Computed values

At the r2SCAN level, CaAg₂SiS₄ (space group I222, orthorhombic) shows a closest Si–S contact distance of 2.13 angstrom, a closest Ag–S contact distance of 2.52 angstrom and a closest Ca–S contact distance of 2.90 angstrom.

According to r2SCAN, yttrium platinum silicide (YPtSi₂) (space group Cmcm, orthorhombic) has a closest Pt–Si contact distance of 2.38 angstrom and a closest Y–Si contact distance of 3.09 angstrom.

According to r2SCAN, the Sm-Cu-Sn compound SmCuSn (space group P6₃/mmc, hexagonal) has a closest Cu–Sn contact distance of 2.60 angstrom and a closest Sm–Cu contact distance of 3.25 angstrom.

According to r2SCAN, rubidium protactinium neptunium oxide (RbPaNpO₆) (space group Imma, orthorhombic) has a closest Np–O contact distance of 2.04 angstrom, a closest Pa–O contact distance of 2.14 angstrom and a closest Rb–O contact distance of 3.34 angstrom.

According to r2SCAN, the Ni-Pt-Cu compound NiPt₉Cu₂ (space group P4/mmm, tetragonal) has a closest Ni–Pt contact distance of 2.72 angstrom, a Pt–Pt nearest-neighbor distance of 2.72 angstrom and a closest Pt–Cu contact distance of 2.73 angstrom.

According to r2SCAN, mercury zinc chromium oxide (HgZnCr₂O₈) (space group P3̄m1, trigonal) has a closest Cr–O contact distance of 1.58 angstrom, a closest Zn–O contact distance of 2.06 angstrom and a closest Hg–O contact distance of 2.39 angstrom.

According to r2SCAN+rVV10, C₁₂H₁₆O₄ (space group P1̄, triclinic) has a closest C–H contact distance of 1.09 angstrom and a closest C–O contact distance of 1.22 angstrom.

At the r2SCAN level, Ca2InSn2 (space group P4/mbm) shows a Sn–Sn nearest-neighbor distance of 2.89 angstrom, a closest In–Sn contact distance of 3.03 angstrom and a closest Ca–Sn contact distance of 3.22 angstrom.

According to r2SCAN+U, calcium manganese tantalum oxide (Ca₂MnTaO₆) (space group P1̄, triclinic) has a closest Mn–O contact distance of 1.92 angstrom, a closest Ta–O contact distance of 1.96 angstrom and a closest Ca–O contact distance of 2.32 angstrom.

At the r2SCAN+rVV10 level, Tl₃TiSb₃S₈ (space group R3̄m, rhombohedral) shows a closest Ti–S contact distance of 2.49 angstrom, a closest Sb–S contact distance of 2.72 angstrom and a closest Tl–S contact distance of 3.10 angstrom.

According to r2SCAN+rVV10, WS₈Cl₆ (space group P1̄, triclinic) has a S–S nearest-neighbor distance of 2.05 angstrom and a closest W–Cl contact distance of 2.28 angstrom.

At the r2SCAN+U level, radium iron protactinium oxide (Ra₂FePaO₆) (space group Fm3̄m, cubic) shows a closest Fe–O contact distance of 2.08 angstrom, a closest Pa–O contact distance of 2.18 angstrom and a closest Ra–O contact distance of 3.01 angstrom.

According to r2SCAN, zinc iridium niobium oxide (ZnIrNbO₆) (space group P4₂nm, tetragonal) has a closest Ir–O contact distance of 1.91 angstrom, a closest Nb–O contact distance of 1.98 angstrom and a closest Zn–O contact distance of 2.03 angstrom.

At the r2SCAN level, Rb2Pb2Si2O7 (space group P-3m1) shows a closest Si–O contact distance of 1.63 angstrom, a closest Pb–O contact distance of 2.20 angstrom and a closest Rb–O contact distance of 3.03 angstrom.

At the r2SCAN+rVV10 level, scandium indium telluride (Sc₃In₂Te₆) (space group C2/m, monoclinic) shows a closest Sc–Te contact distance of 2.91 angstrom and a closest In–Te contact distance of 3.17 angstrom.

According to r2SCAN, YAgGe₂S₆ (space group C2/c, monoclinic) has a closest Ge–S contact distance of 2.20 angstrom, a closest Ag–S contact distance of 2.50 angstrom and a closest Y–S contact distance of 2.71 angstrom.

At the r2SCAN level, NbVGeC (space group P3̄m1, trigonal) shows a closest V–C contact distance of 2.07 angstrom, a closest Nb–C contact distance of 2.18 angstrom and a closest V–Ge contact distance of 2.60 angstrom.

According to r2SCAN, the Cr-Pt-Sn compound CrPt₂Sn₄ (space group R3̄m, rhombohedral) has a closest Pt–Sn contact distance of 2.69 angstrom and a closest Cr–Pt contact distance of 2.70 angstrom.

According to r2SCAN, the Ba-Pt-Zn compound Ba₃Pt₂Zn₉ (space group Immm, orthorhombic) has a closest Pt–Zn contact distance of 2.53 angstrom, a Zn–Zn nearest-neighbor distance of 2.60 angstrom and a closest Ba–Zn contact distance of 3.31 angstrom.

According to r2SCAN, barium magnesium palladium arsenide (Ba₂MgPd₄As₃) (space group P4̄m2, tetragonal) has a closest Pd–As contact distance of 2.59 angstrom, a closest Mg–Pd contact distance of 2.63 angstrom and a closest Ba–As contact distance of 3.40 angstrom.

At the r2SCAN level, rubidium yttrium tantalum oxide (Rb₃YTa₂O₈) (space group P3̄m1, trigonal) shows a closest Ta–O contact distance of 1.80 angstrom, a closest Y–O contact distance of 2.27 angstrom and a closest Rb–O contact distance of 2.64 angstrom.

At the r2SCAN level, cesium iridium fluoride (Cs₂IrF₇) (space group C2/c, monoclinic) shows a closest Ir–F contact distance of 1.93 angstrom and a closest Cs–F contact distance of 2.91 angstrom.

According to r2SCAN+rVV10, CsAuBrCl₂ (space group I4/mmm, tetragonal) has a closest Au–Cl contact distance of 2.34 angstrom, a closest Au–Br contact distance of 2.44 angstrom and a closest Cs–Br contact distance of 3.72 angstrom.

At the r2SCAN+rVV10 level, zinc platinum chloride (ZnPtCl₆) (space group C2, monoclinic) shows a closest Pt–Cl contact distance of 2.33 angstrom and a closest Zn–Cl contact distance of 2.43 angstrom.

According to r2SCAN, sodium cadmium plutonium oxide (NaCd₂PuO₆) (space group R3, rhombohedral) has a closest Pu–O contact distance of 2.00 angstrom, a closest Cd–O contact distance of 2.22 angstrom and a closest Na–O contact distance of 2.28 angstrom.

According to r2SCAN, cesium sodium mercury fluoride (Cs₃Na₂HgF₉) (space group P3̄m1, trigonal) has a closest Hg–F contact distance of 2.11 angstrom, a closest Na–F contact distance of 2.20 angstrom and a closest Cs–F contact distance of 2.98 angstrom.

According to r2SCAN+U, U2O2Cl4F (space group Cmmm) has a closest U–O contact distance of 2.06 angstrom, a closest U–F contact distance of 2.32 angstrom and a closest U–Cl contact distance of 2.71 angstrom.

According to r2SCAN+rVV10, the Mg-Rh-Bi compound Mg₂RhBi₂ (space group I4₁/amd, tetragonal) has a closest Mg–Rh contact distance of 2.65 angstrom and a closest Rh–Bi contact distance of 2.79 angstrom.

At the r2SCAN+U level, Ce3BiO4Cl4 (space group Pmm2) shows a closest Bi–O contact distance of 2.25 angstrom, a closest Ce–O contact distance of 2.36 angstrom and a closest Ce–Cl contact distance of 3.09 angstrom.

According to r2SCAN+U+rVV10, barium manganese chloride (BaMnCl₆) (space group C2/c, monoclinic) has a closest Mn–Cl contact distance of 2.28 angstrom and a closest Ba–Cl contact distance of 3.16 angstrom.

At the r2SCAN level, sodium actinium tantalum oxide (NaAc₂TaO₆) (space group P2₁/c, monoclinic) shows a closest Ta–O contact distance of 1.99 angstrom, a closest Na–O contact distance of 2.33 angstrom and a closest Ac–O contact distance of 2.48 angstrom.

At the r2SCAN level, zirconium cobalt carbide (Zr₄CoC₂) (space group Cmcm, orthorhombic) shows a closest Zr–C contact distance of 2.29 angstrom and a closest Zr–Co contact distance of 2.54 angstrom.